Calculated properties

Compound, Symmetry, Functional, Remark, Total-energy difference E − E_P63/mmc [meV per atom]
orthorhombic YZnGa intermetallic, Imm2, DFT (LDA), doubtful: it includes the strain energy of another functional's geometry, 7.39
Zr2N2Te, Immm, DFT-PBEsol, -, 70.35